double perovskite TbNaCs2Cl6 / r2SCAN+rVV10 / Cs 5p PDOS per atom integrated over occupied states: 6.0 / VBM-referenced center of mass of the occupied Cs 5p partial DOS: -5.81 eV / Tb 5d PDOS per atom integrated over occupied states: 1.7 / Cl 3p PDOS per atom integrated over occupied states: 5.6 / VBM-referenced center of mass of the occupied Cl 3p partial DOS: -0.97 eV
Ir4Zr3Li [I4/mmm, tetragonal] / r2SCAN / Zr 4d PDOS per atom integrated over occupied states: 3.0 / zirconium 4d band centre (filled states only, Fermi level at zero): -3.50 eV / Ir 5d PDOS per atom integrated over occupied states: 8.0 / iridium 5d band centre (filled states only, Fermi level at zero): -3.24 eV
BiTlBr4 [C2/c, monoclinic] / r2SCAN+rVV10 / Br 4p PDOS per atom integrated over occupied states: 5.4 / VBM-referenced center of mass of the occupied Br 4p partial DOS: -1.64 eV
CaGeF [R-3m, rhombohedral] / r2SCAN / Ge 4s PDOS per atom integrated over occupied states: 1.5 / VBM-referenced center of mass of the occupied Ge 4s partial DOS: -8.35 eV / Ge 4p PDOS per atom integrated over occupied states: 3.1 / VBM-referenced center of mass of the occupied Ge 4p partial DOS: -2.72 eV / F 2p PDOS per atom integrated over occupied states: 5.8 / VBM-referenced center of mass of the occupied F 2p partial DOS: -6.95 eV
AlPd4MgSc2 [P4/mmm, tetragonal] / r2SCAN / Sc 3d PDOS per atom integrated over occupied states: 1.8 / scandium 3d band centre (filled states only, Fermi level at zero): -2.66 eV / Pd 4d PDOS per atom integrated over occupied states: 9.4 / palladium 4d band centre (filled states only, Fermi level at zero): -3.59 eV / Al 3p PDOS per atom integrated over occupied states: 2.5 / aluminum 3p band centre (filled states only, Fermi level at zero): -3.10 eV
La5Si3N [I4/mcm, tetragonal] / r2SCAN / N 2p PDOS per atom integrated over occupied states: 3.8 / nitrogen 2p band centre (filled states only, Fermi level at zero): -3.18 eV
Ga2PdLa2 [C2/m, monoclinic] / r2SCAN / Ga 4s PDOS per atom integrated over occupied states: 1.2 / gallium 4s band centre (filled states only, Fermi level at zero): -6.09 eV / Ga 4p PDOS per atom integrated over occupied states: 2.2 / gallium 4p band centre (filled states only, Fermi level at zero): -1.65 eV
Ni2La5Sb [I4/mcm, tetragonal] / r2SCAN / Sb 5s PDOS per atom integrated over occupied states: 1.5 / antimony 5s band centre (filled states only, Fermi level at zero): -9.46 eV / Sb 5p PDOS per atom integrated over occupied states: 3.7 / antimony 5p band centre (filled states only, Fermi level at zero): -2.75 eV
Sn2InMnSe4 [P2/m, monoclinic] / r2SCAN+rVV10 / Mn 3d PDOS per atom integrated over occupied states: 5.3 / manganese 3d band centre (filled states only, Fermi level at zero): -4.03 eV / In 5s PDOS per atom integrated over occupied states: 1.4 / indium 5s band centre (filled states only, Fermi level at zero): -4.74 eV / In 5p PDOS per atom integrated over occupied states: 1.5 / Sn 5s PDOS per atom integrated over occupied states: 1.9
Ir2La5O12 [C2/m, monoclinic] / r2SCAN / O 2p PDOS per atom integrated over occupied states: 4.8 / VBM-referenced center of mass of the occupied O 2p partial DOS: -3.39 eV
Pt7Pd2La3 [R-3m, rhombohedral] / r2SCAN / La 5d PDOS per atom integrated over occupied states: 2.1 / lanthanum 5d band centre (filled states only, Fermi level at zero): -3.37 eV / La 4f PDOS per atom integrated over occupied states: 0.2 / lanthanum 4f band centre (filled states only, Fermi level at zero): -2.53 eV / Pd 4d PDOS per atom integrated over occupied states: 9.3 / palladium 4d band centre (filled states only, Fermi level at zero): -2.80 eV
ordered Ba0.5Ca0.5As [P-62m, hexagonal] / r2SCAN+rVV10 / Ba 5p PDOS per atom integrated over occupied states: 6.0 / VBM-referenced center of mass of the occupied Ba 5p partial DOS: -13.16 eV / As 4s PDOS per atom integrated over occupied states: 1.8 / VBM-referenced center of mass of the occupied As 4s partial DOS: -9.93 eV / As 4p PDOS per atom integrated over occupied states: 4.5 / VBM-referenced center of mass of the occupied As 4p partial DOS: -1.91 eV